Calculated properties

1. (110) AlB2P3 surface (No. 36), 10.3 Å thick: LDA E_vac − E_CBM 4.4 eV
2. fluorite-type SrCl2, Lu substitutional on Sr, 1 of 16 replaced: PBE (remark: doubtful) net spin magnetization integrated over the cell 0.986 Bohr magnetons
3. W3Mo2 intermetallic, slab model of the (100) surface, ~13 Å thick ({211} of the parent cubic lattice), outermost W replaced by Nb: r2SCAN+rVV10 work function φ 3.7 eV
4. HfTaB4 (hafnium tantalum boride) (No. 71): PET-OMat-S (machine-learned potential) mean atomic volume 10 A^3/atom